Within r2SCAN meta-GGA, the germanium–vacancy complex (Ge_Y–v_Y) in bixbyite yttrium oxide (q = -2, Y sites with Y–O = 2.28 Å (×6) and Y–O = 2.25–2.33 Å (×6), respectively) is found to have a net Bader charge of one yttrium atom located 4.4 Å from the centre of the defect of 2.19 e, a net Bader charge of one yttrium atom located 4.5 Å from the centre of the defect of 2.19 e, a net Bader charge of one yttrium atom located 4.7 Å from the centre of the defect of 2.20 e and a net Bader charge of one yttrium atom located 5.3 Å from the centre of the defect of 2.19 e.